r2SCAN+rVV10 run on amorphous Al73Si27 oxide (remark: a learned potential made the glass) finished: ρ = 2.919 g/cm³, E-modulus = 128 GPa, average cation coordination number = 4.41, bond length averaged over all bonds = 1.768 Å, energy of formation from the elements = -3.12 eV/atom
r2SCAN with HSE06's shift run on non-crystalline tantalum zirconium oxide (Zr/(Ta+Zr) = 0.12) (remark: a learned potential made the glass) finished: calculated Tauc optical gap = 4.66 eV, refractive index at a wavelength of 633 nm = 2.121
r²SCAN run on non-crystalline AlSiZrOx (Al:Si:Zr = 51:25:24) (remark: a learned potential made the glass) finished: static dielectric constant = 9.99
r2SCAN with HSE06's shift run on non-crystalline ZrAlGeOx (Zr:Al:Ge = 62:20:18) (remark: a learned potential made the glass) finished: calculated Tauc optical gap = 5.31 eV, refractive index at a wavelength of 633 nm = 2.045
r2SCAN+rVV10 run on non-crystalline Zn-Ga-In-O (cation ratio Zn:Ga:In = 52:32:16) (remark: a learned potential made the glass) finished: ρ = 5.589 g/cm³, E-modulus = 94.5 GPa, average cation coordination number = 4.48, bond length averaged over all bonds = 1.984 Å, energy of formation from the elements = -1.74 eV/atom
r2SCAN with HSE06's shift run on non-crystalline silicon titanium oxide (Si0.78Ti0.22O2) (remark: a learned potential made the glass) finished: calculated Tauc optical gap = 4.87 eV, refractive index at a wavelength of 633 nm = 1.607
r2SCAN with HSE06's shift run on non-crystalline ZnGaSnOx (Zn:Ga:Sn = 55:26:19) (remark: a learned potential made the glass) finished: refractive index at a wavelength of 633 nm = 2.012
r2SCAN with HSE06's shift run on non-crystalline Ge–As–Se–S (23 at.% Ge, 29 at.% As, 24 at.% Se and 24 at.% S) (remark: a learned potential made the glass) finished: refractive index at a wavelength of 1550 nm = 2.824
r2SCAN+rVV10 run on non-crystalline Si-B-O-N (cation ratio Si:B = 89:11, N/(N+O) = 0.1) (remark: a learned potential made the glass) finished: ρ = 2.299 g/cm³, E-modulus = 79.6 GPa, average cation coordination number = 3.88, bond length averaged over all bonds = 1.615 Å, energy of formation from the elements = -2.69 eV/atom
r²SCAN run on non-crystalline (Hf0.53Zr0.47)O2 (remark: a learned potential made the glass) finished: static dielectric constant = 21.9
r2SCAN with HSE06's shift run on non-crystalline Si-Al-B-O-N (cation ratio Si:Al:B = 61:28:11, N/(N+O) = 0.45) (remark: a learned potential made the glass) finished: calculated Tauc optical gap = 5.08 eV, refractive index at a wavelength of 633 nm = 1.761
r2SCAN with HSE06's shift run on amorphous Ge36Te37Se27 (remark: a learned potential made the glass) finished: refractive index at a wavelength of 1550 nm = 3.700
r2SCAN+rVV10 run on amorphous As39Sb17In13S31 (remark: a learned potential made the glass) finished: ρ = 4.785 g/cm³, E-modulus = 33.3 GPa, average atomic coordination = 3.16, bond length averaged over all bonds = 2.574 Å, energy of formation from the elements = -0.137 eV/atom
r2SCAN+rVV10 run on non-crystalline Hf-Al-Zr-Si-O-N (cation ratio Hf:Al:Zr:Si = 36:29:23:12, N/(N+O) = 0.11) (remark: a learned potential made the glass) finished: ρ = 6.211 g/cm³, E-modulus = 145 GPa, average cation coordination number = 5.48, bond length averaged over all bonds = 2.010 Å, energy of formation from the elements = -3.23 eV/atom
r²SCAN run on a-Co–Y (76 at.% Co and 24 at.% Y) (remark: a learned potential made the glass) finished: ρ = 7.072 g/cm³, average atomic coordination = 11.9, bond length averaged over all bonds = 2.763 Å, energy of formation from the elements = 0.00934 eV/atom
r²SCAN run on amorphous Si70Y18Ca12 oxynitride with 47% N (remark: a learned potential made the glass) finished: static dielectric constant = 10.9